| compound | symmetry | method | absorption cross section per unit volume of a small sphere in water from 400 to 700 nm [μm²/μm³] | absorption cross section per unit volume of a small sphere in water from 700 to 1350 nm [μm²/μm³] |
|---|---|---|---|---|
| cubic Cu$_3$Zr | #225 | r2SCAN | 19 | 8.1 |
| orthorhombic Al$_2$Fe$_3$Si$_4$ | #63 | r2SCAN | 7.8 | 4.6 |
| Sc2RhZn3 | R-3m | r2SCAN | 19 | 6.8 |
| monoclinic LaSrBa$_2$S$_4$ | #10 | r2SCAN+rVV10 | 2.1 | 24 |
| CaMg3Cu2 | P6/mmm | r2SCAN | 28 | 2.1 |
| Ca7Pd2Au2 | Imm2 | r2SCAN | 43 | 5.2 |
| Y2Pt4ZnSn3 | P-4m2 | r2SCAN | 21 | 7.1 |
| orthorhombic In$_9$Sr$_3$Ge$_2$ | #71 | r2SCAN | 12 | 3.8 |
| NbVCSe2 | P3m1 | r2SCAN+rVV10 | 12 | 5.0 |
| CaCuZnSn2 | I-4m2 | r2SCAN | 11 | 7.7 |
| monoclinic ZnCoLa$_3$ | #12 | r2SCAN | 16 | 4.4 |
| tetragonal Ir$_2$RhFe | #123 | r2SCAN | 7.3 | 2.1 |